{"formula": "LiTlSe2(110)", "sg": "I-42d", "case": "10.5 Å thin film", "xc": "vdW-DF3-opt1", "E_vac − E_VBM [eV]": 6.1}